{"formula": "F at the Σ9 (114)[1-10] symmetric tilt grain boundary in fcc Cu", "case": "one solute atom per 1.08 nm²", "xc": "DFT-PBEsol", "remark": "the same calculation in r2SCAN missed its lab check", "E_seg at the most favorable segregation site, relative to a substitutional site in bulk Cu (negative if bound) [eV]": -0.46}